Calculated properties

[hybrid DFT (HSE06)] monoclinic Cu3TaSeS2Te (Cm): calculated band gap = 2.27 eV
[DFT (LDA)] trigonal Pb2MnI6 (P-31m): net magnetic moment = 0.56 μB/atom
[OFR2] tetragonal BaCu2BP (I4mm): formation energy = -0.20 eV/atom
[DFT (PBEsol)] orthorhombic Mo2CoB2 (Immm): volume = 10.0 Å³/atom
[PET-MAD-S 1.6 (machine-learned potential)] orthorhombic Be2HgSSe2 (Cmc2_1): volume = 19.5 Å³/atom
[TM] cubic Ba3InO (Pm-3m), biaxial ε_∥ = +1%, (001) plane: volume = 32.9 Å³/atom
[PET-OMAD-S (machine-learned potential)] WTa2Ru5 (Fmm2): lowest optical phonon at the zone centre (negative if imaginary) = 69.81 cm⁻¹
[DFT (PBEsol)] cubic TiMnRhGe (F-43m), biaxial ε_∥ = -0.8%, (001) plane: volume = 12.9 Å³/atom
[DFT (r2SCAN)] hexagonal ordered Sc2In0.5Al0.5 (P-6m2) (remark: without LO-TO splitting): highest zone-center phonon frequency = 286 cm-1
[DFT (LDA)] tetragonal Sr4PBiO (I4mm): volume = 27.7 Å³/atom
[DFT (PBEsol)] zircon-type gadolinium arsenate: volume = 13.5 Å³/atom
[r2SCAN+D3(BJ)] tetragonal SnNI (P4/nmm): density of states within about 0.2 eV of the Fermi level = 0.467 states/eV per atom
[hybrid DFT (HSE06)] monoclinic TiZr5 (C2/m) (remark: without LO-TO splitting): highest zone-center phonon frequency = 198 cm-1
[hybrid DFT (HSE06)] trigonal Cd3Mn3Se4Te2 (P3m1) (remark: not the ground state; doubtful: it includes the strain energy of another functional's geometry): formation energy = -0.80 eV/atom
[r2SCAN+rVV10] trigonal VSeTe (P3m1): density of states within about 0.2 eV of the Fermi level = 0.642 states/eV per atom, mean Fermi velocity = 2.209 10⁵ m/s, spin polarisation near the Fermi level = 78.42 %, largest spin moment on one atom = 1.502 μB
[B1WC] orthorhombic CaZnO2 (Cmcm): calculated smallest direct gap = 3.657 eV